a-TiO<sub>2</sub> with a surface OH coverage of 4.1 per nm², reaction O-[C4H12NSi]* + MoCl5 → O-MoCl4* + [C4H12NSi]Cl* at a full inhibitor layer of bis(dimethylamino)dimethylsilane (bound by SiMe2(NMe2)2 + H* → SiC4H12N* + C2H7N; 2.0 per nm²), cell footprint 1.46 nm², gas pressure set to 10 Pa by transition-state theory on optB88-vdW//r2SCAN+rVV10 (remark: not checked against measurements; one patch of a glass that a learned potential made; the adsorbed precursor is ionized, so this holds only at about one per cell; the product can fall back, so it assumes a further step that takes 1 s; with estimated vibrations) => log10(net TOF / s⁻¹) at 250 °C, without competing reactions -5.8, log10(net TOF / s⁻¹) at 400 °C, without competing reactions -7.6, log10(net TOF / s⁻¹) at 550 °C, without competing reactions -8.8
a-Al<sub>2</sub>O<sub>3</sub> with a surface OH coverage of 7.2 per nm², reaction O-[C6H15Si]* + MoCl5 → O-MoCl4* + [C6H15Si]Cl at a full inhibitor layer of butyl(dimethylamino)dimethylsilane (bound by SiMe2(nBu)(NMe2) + H* → SiC6H15* + C2H7N; 2.7 per nm²), less one molecule per cell,, cell footprint 1.11 nm², gas pressure set to 10 Pa by transition-state theory on HSE06-D3(BJ)//r2SCAN+rVV10 (remark: not checked against measurements; from a constrained structure, not a true saddle; one patch of a glass that a learned potential made; the reference layer relaxed to a lower form; the slab has a lower form; the true top may be higher; with estimated vibrations) => log10(net TOF / s⁻¹) at 250 °C, without competing reactions -4.3, log10(net TOF / s⁻¹) at 400 °C, without competing reactions -3.7, log10(net TOF / s⁻¹) at 550 °C, without competing reactions -3.3
amorphous HfO2 with 6.7 OH per nm², reaction O-H* + HfCp(NMe2)3 → O-Hf(C5H5)(NMe2)2* + HNMe2 (HfCp(NMe2)3 = (cyclopentadienyl)tris(dimethylamido)hafnium) at a full inhibitor layer of 1,3-dimethylimidazol-2-ylidene (bound by IMe + H* → C5H9N2*; 0.8 per nm²), 1.19 nm² cell, gas at 10 Pa by transition-state theory on r2SCAN+rVV10 (remark: not checked against measurements; from a constrained structure, not a true saddle; one patch of a glass that a learned potential made; the rate leaves out the wait in a deeper state, so may be far too fast; the top may be a constrained point on the way into the layer; with estimated vibrations) => log10(net TOF / s⁻¹) at 150 °C, without competing reactions 3.7, log10(net TOF / s⁻¹) at 250 °C, without competing reactions 1.7, log10(net TOF / s⁻¹) at 350 °C, without competing reactions 0.3
a-SiO<sub>2</sub> with a surface OH coverage of 4.1 per nm², reaction O-[C6H15Si]* + HfCp(NMe2)3 → O-Hf(C5H5)(NMe2)2* + [C6H15Si]NMe2 (HfCp(NMe2)3 = (cyclopentadienyl)tris(dimethylamido)hafnium) at a full inhibitor layer of butyl(dimethylamino)dimethylsilane (bound by SiMe2(nBu)(NMe2) + H* → SiC6H15* + C2H7N; 2.1 per nm²), cell footprint 1.45 nm², gas pressure set to 10 Pa by transition-state theory on r2SCAN+rVV10 (remark: not checked against measurements; a higher saddle may lie on the way; a spectator ligand has slipped on or left its metal; from a constrained structure, not a true saddle; one patch of a glass that a learned potential made; the separated products may be too high; the slab has a lower form; with estimated vibrations) => log10(net TOF / s⁻¹) at 150 °C, without competing reactions -32.2, log10(net TOF / s⁻¹) at 250 °C, without competing reactions -26.9, log10(net TOF / s⁻¹) at 350 °C, without competing reactions -23.3
clean (111) surface of copper, reaction [C6H4N3]* + Ru(tmm)(CO)3 → [C6H4N3]Ru(tmm)(CO)2* + CO (Ru(tmm)(CO)3 = tricarbonyl(trimethylenemethane)ruthenium) at a full inhibitor layer of benzotriazole (bound by benzotriazole → C6H4N3* + ½ H2; 4.7 per nm²), cell footprint 1.48 nm², gas pressure set to 10 Pa by transition-state theory on r2SCAN+rVV10 (remark: not checked against measurements; from a constrained structure, not a true saddle; the final products' energy is unknown; with estimated vibrations) => log10(net TOF / s⁻¹) at 150 °C, without competing reactions -47.9, log10(net TOF / s⁻¹) at 250 °C, without competing reactions -38.8, log10(net TOF / s⁻¹) at 350 °C, without competing reactions -32.7
clean TiN(100), reaction C3H9Si* + H2 → C3H10Si + H* at a full inhibitor layer of chlorotrimethylsilane (bound by SiMe3Cl → SiC3H9* + Cl*; 2.2 per nm²), cell footprint 1.78 nm², gas pressure set to 10 Pa by transition-state theory on optB88-vdW//r2SCAN+rVV10 (remark: r2SCAN+rVV10 missed its lab check on layers' densities and losses; the loss may only thin the layer) => log10(net TOF / s⁻¹) at 150 °C, without competing reactions -6.0, log10(net TOF / s⁻¹) at 250 °C, without competing reactions -4.3, log10(net TOF / s⁻¹) at 350 °C, without competing reactions -3.2, log10(net TOF / s⁻¹) at 450 °C, without competing reactions -2.4
a-WO<sub>3</sub> with 4.1 OH/nm² (W native oxide model), reaction MoO2Br2 → MoO2Br* + Br*, cell footprint 1.46 nm², gas pressure set to 10 Pa by transition-state theory on r2SCAN+rVV10 (remark: this method missed its lab check on sticking probabilities; a lower path may exist; a structure isn't fully relaxed; one patch of a glass that a learned potential made; the product can fall back, so it assumes a further step that takes 1 s; the saddle may be that of another motion; with estimated vibrations) => log10(net TOF / s⁻¹) at 150 °C, without competing reactions -6.9, log10(net TOF / s⁻¹) at 250 °C, without competing reactions -8.4, log10(net TOF / s⁻¹) at 350 °C, without competing reactions -9.3, log10(net TOF / s⁻¹) at 450 °C, without competing reactions -10.0
clean (0001) surface of ruthenium, reaction HfCp2Me2 → C12H15Hf* + H* (by C-H scission; HfCp2Me2 = bis(cyclopentadienyl)dimethylhafnium), cell footprint 1.01 nm², gas pressure set to 10 Pa by transition-state theory on optB88-vdW//r2SCAN+rVV10 (remark: r2SCAN+rVV10 missed its lab check on sticking probabilities; a lower path may exist; assumes that the H is carried off; with estimated vibrations) => log10(net TOF / s⁻¹) at 150 °C, without competing reactions 4.1, log10(net TOF / s⁻¹) at 250 °C, without competing reactions 4.1, log10(net TOF / s⁻¹) at 350 °C, without competing reactions 4.1, log10(net TOF / s⁻¹) at 450 °C, without competing reactions 4.0
bare W(110), reaction Hf(OtBu)4 → C16H35HfO4* + H* (by C-H scission; Hf(OtBu)4 = tetrakis(tert-butoxo)hafnium) at a full inhibitor layer of 3-hexyne (bound by hexyne → C6H9* + ½ H2; 3.4 per nm²), less one molecule per cell,, 1.48 nm² cell, gas at 10 Pa by transition-state theory on optB88-vdW//r2SCAN+rVV10 (remark: not checked against measurements; an unconfirmed saddle; assumes that the H is carried off; its electronic state is in doubt; with estimated vibrations) => log10(net TOF / s⁻¹) at 150 °C, without competing reactions -4.6, log10(net TOF / s⁻¹) at 250 °C, without competing reactions -5.1, log10(net TOF / s⁻¹) at 350 °C, without competing reactions -5.5
a-Ta<sub>2</sub>O<sub>5</sub> with a surface OH coverage of 4.7 per nm², reaction OH* + BuSH → SBu* + H2O (BuSH = butanethiol), cell footprint 1.27 nm², gas pressure set to 10 Pa by transition-state theory on optB88-vdW//r2SCAN+rVV10 (remark: r2SCAN+rVV10 missed its lab check on sticking probabilities; a lower path may exist; one patch of a glass that a learned potential made; the slab has a lower form) => log10(net TOF / s⁻¹) at 150 °C, without competing reactions -0.8, log10(net TOF / s⁻¹) at 250 °C, without competing reactions 0.3, log10(net TOF / s⁻¹) at 350 °C, without competing reactions 0.0, log10(net TOF / s⁻¹) at 450 °C, without competing reactions -0.2
a-Si<sub>3</sub>N<sub>4</sub> slab terminated by NH<sub>2</sub> (4.3 nm⁻²) and NH (4.3 nm⁻²), reaction N-H* + HfCp(NMe2)3 → N-Hf(C5H5)(NMe2)2* + HNMe2 (HfCp(NMe2)3 = (cyclopentadienyl)tris(dimethylamido)hafnium) at a full inhibitor layer of butanoic acid (bound by nPrCOOH + NH2* → C4H7O2* + NH3; 4.3 per nm²), cell footprint 1.16 nm², gas pressure set to 10 Pa by transition-state theory on rev-vdW-DF2//r2SCAN+rVV10 (remark: not checked against measurements; from a constrained structure, not a true saddle; its edge-sharing tetrahedra may be unusually reactive; one patch of a glass that a learned potential made; the final products' energy is unknown; the slab has a lower form; with estimated vibrations) => log10(net TOF / s⁻¹) at 150 °C, without competing reactions -65.0, log10(net TOF / s⁻¹) at 250 °C, without competing reactions -53.4, log10(net TOF / s⁻¹) at 350 °C, without competing reactions -45.5
hydroxylated monoclinic ZrO<sub>2</sub> (-111) surface with a bridging OH density of 4.5 nm⁻², reaction [C2H3O2]* + Ru(tmm)(CO)3 → [C2H3O2]Ru(tmm)(CO)2* + CO (Ru(tmm)(CO)3 = tricarbonyl(trimethylenemethane)ruthenium) at a full inhibitor layer of acetic acid (bound by AcOH + OH* → C2H3O2* + H2O; 4.5 per nm²), cell footprint 1.33 nm², gas pressure set to 10 Pa by transition-state theory on ωB97M-V//r2SCAN+rVV10 (remark: not checked against measurements; with estimated vibrations) => log10(net TOF / s⁻¹) at 150 °C, without competing reactions -14.2, log10(net TOF / s⁻¹) at 250 °C, without competing reactions -11.6, log10(net TOF / s⁻¹) at 350 °C, without competing reactions -9.9
a-Si<sub>2</sub>N<sub>2</sub>O (NH<sub>2</sub>: 1.7 nm⁻², OH: 3.4 nm⁻², NH: 3.4 nm⁻²), reaction N-H* + Ru(tmm)(CO)3 → N-Ru(CO)3(tmm·H)* (Ru(tmm)(CO)3 = tricarbonyl(trimethylenemethane)ruthenium), cell footprint 1.18 nm², gas pressure set to 10 Pa by transition-state theory on ωB97M-V//r2SCAN+rVV10 (remark: r2SCAN+rVV10 missed its lab check on sticking probabilities; a lower path may exist; its edge-sharing tetrahedra may be unusually reactive; one patch of a glass that a learned potential made; the product can fall back, so it assumes a further step that takes 1 s; the slab has a lower form; with estimated vibrations) => log10(net TOF / s⁻¹) at 150 °C, without competing reactions -16.5, log10(net TOF / s⁻¹) at 250 °C, without competing reactions -16.0, log10(net TOF / s⁻¹) at 350 °C, without competing reactions -15.7, log10(net TOF / s⁻¹) at 450 °C, without competing reactions -15.4
bare Pt(111), reaction C5H14NSi* + H2 → SiMe3(NMe2) + H* at a full inhibitor layer of (dimethylamino)trimethylsilane (bound by SiMe3(NMe2) → SiC5H14N* + ½ H2; 1.8 per nm²), 1.67 nm² cell, gas at 10 Pa by transition-state theory on optB88-vdW//r2SCAN+rVV10 (remark: r2SCAN+rVV10 missed its lab check on layers' densities and losses; the loss may only thin the layer) => log10(net TOF / s⁻¹) at 150 °C, without competing reactions -1.3, log10(net TOF / s⁻¹) at 250 °C, without competing reactions -0.3, log10(net TOF / s⁻¹) at 350 °C, without competing reactions 0.3, log10(net TOF / s⁻¹) at 450 °C, without competing reactions 0.8
a-InGaZnO<sub>4</sub> with a surface OH coverage of 6.9 per nm², reaction MoO2Cl2 → MoO2Cl* + Cl*, cell footprint 1.16 nm², gas pressure set to 10 Pa by transition-state theory on optB88-vdW//r2SCAN+rVV10 (remark: r2SCAN+rVV10 missed its lab check on sticking probabilities; no saddle was found; one patch of a glass that a learned potential made; the adsorbed molecule has a nearly broken bond; the product can fall back, so it assumes a further step that takes 1 s; the slab has a lower form) => log10(net TOF / s⁻¹) at 150 °C, without competing reactions 4.3, log10(net TOF / s⁻¹) at 250 °C, without competing reactions 4.2, log10(net TOF / s⁻¹) at 350 °C, without competing reactions 3.8, log10(net TOF / s⁻¹) at 450 °C, without competing reactions 1.6
bare Co(0001), reaction Ru(tmm)(CO)3 → C7H5O3Ru* + H* (by C-H scission; Ru(tmm)(CO)3 = tricarbonyl(trimethylenemethane)ruthenium) at a full inhibitor layer of aniline (bound by aniline → C6H6N* + ½ H2; 2.0 per nm²), less one molecule per cell,, 1.47 nm² cell, gas at 10 Pa by transition-state theory on optB88-vdW//r2SCAN+rVV10 (remark: not checked against measurements; from a constrained structure, not a true saddle; other bonds change too; the inhibitors move aside, over an unknown barrier; the top may be a constrained point on the way into the layer; with estimated vibrations) => log10(net TOF / s⁻¹) at 150 °C, without competing reactions -2.5, log10(net TOF / s⁻¹) at 250 °C, without competing reactions -2.3, log10(net TOF / s⁻¹) at 350 °C, without competing reactions -2.2